Computed values

Within GGA-PBEsol, N at a vacancy of W near W on Si's site in W5Si3 (I4/mcm) (replacing one 8h Si atom) (remark: not checked against measurements; may not be converged with the cell's size) is found to have a formation energy relative to that of off-center N on Si's site, at the 8h Si site of -0.75 eV.